Computed values

Calculations on Pb2CdTe3 (Immm) with SCAN+rVV10 (remark: doubtful: it includes the strain energy of another functional's geometry) yield a ΔE_f of -0.34 eV atom⁻¹. With HISS, we obtain for substitutional tantalum on the hafnium site in rhombohedral Hf2Cr3Mn (R-3m) (1 of 8 replaced) a density of states within about 0.4 eV of the Fermi energy of 0.395 states/eV per atom. Calculations on ZrCo2P2 (Fmmm) with DFT-r2SCAN yield a density of states within about 0.4 eV of the Fermi energy of 0.349 states/eV per atom, a spin polarization ratio near the Fermi energy of -9.75 % and a largest on-site spin moment of 0.692 Bohr magnetons. With PBEsol+SOC, we obtain for rhombohedral Fe2Co2Al (0001) (R-3m) (4.1 Å slab) a net spin moment of 1.56 μB per atom. With sX-LDA, we obtain for the (010) surface of SrMgH4 (Cmc21) (6.6 Å film) (remark: doubtful: it includes the strain energy of another functional's geometry) a surface energy σ of 0.40 J/m². With DFT-PBEsol, we obtain for Ti2HfCN2 (P-3m1) a density of states within about 0.4 eV of the Fermi energy of 0.327 states/eV per atom. With PET-OMat-S (machine-learned potential), we obtain for K2ThAu2Te4 (C2/m) (remark: without LO-TO splitting) a highest-frequency Γ mode without LO–TO splitting of 144 1/cm. With DFT (LDA), we obtain for substitutional carbon on the nitrogen site (next to 1 Al and 3 Ga) in trigonal InGa3Al2N6 (P31m) (1 of 18 replaced) (remark: doubtful: the moment doesn't fit the electron count, so bands are partly filled on this k-mesh) a total spin moment per cell of 0.857 Bohr magnetons and a largest on-site spin moment of 0.119 Bohr magnetons. With HSE12s, we obtain for substitutional mercury on the zinc site in monoclinic Cu2ZnGeSTe3 (Cm) (1 of 4 replaced) a density of states within about 0.4 eV of the Fermi energy of 0.019 states/eV per atom. Calculations on the (110) surface of NiVO4 (C2/c) (9.0 Å film) with DFT-PBEsol (remark: doubtful) yield an ionization potential of 7.36 eV. Calculations on Na12P4SbSe15 (R3m) with HSE12s yield a calculated largest eigenvalue gap in the neighborhood of the Fermi level of 0.947 eV, a calculated energy of the lowest unoccupied state relative to the highest occupied state of 0.000 eV and a largest on-site spin moment of 0.301 Bohr magnetons. With MACE-MPA-0+D3(BJ) (machine-learned potential), we obtain for a neutral O interstitial in BaTi2Nb2O6 (P4/mmm) (33-atom cell, from the pure elements) an E_f of -3.64 eV. Calculations on a 2D sheet of monoclinic NbW4S8Se2 (Cm) (2-layer slab) with r2SCAN+rVV10 yield an energy of cleavage of 0.41 J/m². With PET-OMat-S (machine-learned potential), we obtain for tetragonal Rb2HgGeSe4 (I-4) a lowest optical-branch frequency at the BZ center (negative for an imaginary mode) of 20.82 1/cm. With r2SCAN+SOC, we obtain for Ge substituting for P in Zn2SnSiP4 (I-4) (1 in 16) (remark: doubtful: it includes the strain energy of another functional's geometry) a substitution energy E_sub of 1.59 eV. With DFT-HSE06, we obtain for Re substituting for Ti in rock-salt TiC (Fm-3m) (3.7% Re) a density of states within about 0.4 eV of the Fermi energy of 0.148 states/eV per atom. With DFT-r2SCAN, we obtain for monoclinic In5P2As3 (100) (C2) (9.5 Å slab) a surface energy σ of 0.90 J/m². With DFT-r2SCAN, we obtain for a (110) surface slab of Mn2FeGa (with a thickness of about 8 Å) a density of states within about 0.2 eV of the Fermi energy of 0.758 states/eV per atom, a spin polarization ratio near the Fermi energy of -24.32 % and a largest on-site spin moment of 3.557 Bohr magnetons. Calculations on trigonal WMoCrC3 (P3m1) with DFT-HSE06 yield a density of states within about 0.2 eV of the Fermi energy of 0.157 states/eV per atom. With DFT-PBEsol, we obtain for substitutional gallium on the germanium site in rhombohedral CrRuFeGe (R3m) (1 of 8 replaced) a unit-cell parameter a of 4.100 Å, a c-axis length of 10.03 Å, a mean dopant-site bond length (CN = 8) of 2.529 Å and a volumetric strain based on volume per atom of -0.086 %. With DFT-r2SCAN, we obtain for a (100) film of MgSnP (about 9 Å thick (on the ordered crystal's own axes), with In for the outermost Mg) (remark: doubtful) a density of states within about 0.2 eV of the Fermi energy of 0.540 states/eV per atom. With DFT-PBEsol, we obtain for a neutral N interstitial in Mg3Y3IrPt2 (P31m) (27-atom cell, from the pure elements) an E_f of -1.25 eV. With DFT-PBEsol, we obtain for trigonal ScCuSe2 (11-20) (P3m1) (7.8 Å slab) a surface energy σ of 0.58 J/m². With DFT-HSE06, we obtain for orthorhombic SrPdPb3 (Fmm2) a density of states within about 0.4 eV of the Fermi energy of 0.328 states/eV per atom.